| Formula | Symmetry | Theory | States at Fermi level with spin-orbit coupling [per eV per atom] |
|---|---|---|---|
| hexagonal SrBi | P63/mmc | r2SCAN+rVV10 | 0.37 |
| trigonal CaInIrO6 | P-31c | r²SCAN | 0.37 |